| Formula | Space group | Case | Theory | Remark | Result | observed |
|---|---|---|---|---|---|---|
| monoclinic Ba2P2Se6 | P21/c | - | hybrid DFT (HSE06) | - | min[E_CB2(k) − E_CB1(k)] for k near the CBM (HSE06, up to 5 eV) 0.02 eV; heavier-carrier mean m* from HSE06 1.87 mₑ | - |
| tetragonal Ga3ZnNd | I4mm | - | PBEsol with the coupling to phonons | - | Sommerfeld coefficient 3.08 mJ/(mol K²) | - |
| rhombohedral InZnAsTe | R3m | - | HSEsol | - | ε∞ 9.51; lowest optical phonon frequency ω_opt(Γ) 44 1/cm; highest zone-centre vibrational frequency including the LO shift 247 1/cm | - |
| K2NiF4-type Ba2RuO4 | I4/mmm | - | Meep, on r2SCAN | - | wire-grid extinction ratio (ER) at λ = 248 nm 11.2 dB; transmission of the wire grid at 248 nm 67 % | - |
| monoclinic Al4GeO8 | C2/m | - | hybrid DFT (HSE06) | - | theoretical min. direct gap 6.01 eV; bandgap calculated with spin–orbit coupling (SOC) 5.95 eV | - |
| tetragonal CoFeNdSi2 | I-4m2 | - | DFT (r2SCAN) | - | mass density 6.69 g/cm³; energy relative to the most stable decomposition products 18 meV per atom; DOS at EF 0.49 per eV per atom | - |
| orthorhombic SnK2O3 | Pnma | - | strained cells' stresses (r2SCAN+rVV10) | - | P-wave modulus M as provided to AMSET 89 GPa | - |
| cubic Al2Ni | Fm-3m | (110) slab, spin-restricted | DFT (r2SCAN) | - | work function Φ 4.57 eV | - |
| tetragonal AlInN2 | I-42d | - | DFT (r2SCAN) | - | magnetic moment per atom 0.00 μB per atom | - |
| hexagonal InNiY | P-62m | - | r2SCAN+rVV10, from the optical spectrum | - | intraband plasma energy ħω_p 3.80 eV | - |
| ZnSO3 | Pnma | - | DFT (r2SCAN) | - | mean atomic volume 10.9 A^3/atom | - |
| monoclinic IrMnBr6 | C2/m | (130) slab | DFT (r2SCAN) | - | surface energy γ 0.04 J/m² | - |
| tetragonal ZnCdHg2S4 | I-42m | - | HSE06 with spin-orbit coupling | - | difference between the direct and fundamental band gaps (HSE06+SOC) 0.00 eV; spin–orbit lowering of the HSE06 gap Eg 0.01 eV | - |
| Y3BeGe2 | Pnma | (101) surface | r2SCAN+rVV10 | - | surface energy γ 1.29 J/m² | - |
| NiSi2 | Fm-3m | - | r2SCAN, quasi-harmonic to first order | - | r2SCAN-calculated average linear thermal expansivity at T = 300 K 9.9 ppm/°C; r²SCAN mean coefficient of linear thermal expansion (CLTE) between 300 and 1000 K 11.1 ppm/°C; r2SCAN Grüneisen parameter γ at 300 K 1.72; r2SCAN thermal pressure coefficient at 300 K 4.68 MPa/K | linear thermal expansion coefficient = 12.06 10⁻⁶/K |
| CaZn2As2 | P-3m1 | - | perturbation theory (r2SCAN) | - | electronic relative permittivity εel provided to AMSET 10.8 | - |
| tetragonal Ni4Fe5 | I4/mmm | - | DFT (r2SCAN) | - | mass density 8.41 g/cm³; energy relative to the most stable decomposition products 43 meV per atom; cohesive energy Ec 4.70 eV/atom; DOS at EF 0.44 per eV per atom | - |
| tetragonal InAu2Y2 | P4/mbm | (201) slab | DFT (r2SCAN) | - | work function Φ 3.47 eV | - |
| MgGeAs2 | I-42d | - | r2SCANh | - | theoretical electronic band gap 1.72 eV | - |
| CaZn3Se4 | I-42m | carriers: holes, per-atom: 0.1 | DFT-PBEsol | the doped crystal may be unstable | Tc at a hole doping level of 0.1 per atom 2.8 K; anisotropic Tc at a doping of 0.1 holes per atom 2.9 K; electron-phonon coupling constant λ at a doping of 0.1 holes per atom 0.80; logarithmic average phonon frequency ω_log at 0.1 holes per atom 5.8 meV | - |
| tetragonal Al2Pd2La | P4/nmm | (001) slab | DFT (r2SCAN) | - | surface energy γ 1.31 J/m² | - |
| NaInSn2 | P212121 | - | hybrid DFT (HSE06) | - | theoretical electronic band gap 0.50 eV | - |
| tetragonal ZrHf2GeO8 | I-42m | - | DFT (r2SCAN) | - | ε_elec from r2SCAN 4.61 | - |
| orthorhombic SiS | Pnma | spin-restricted | r2SCAN+D4 | - | enthalpy of formation -0.28 eV/atom | - |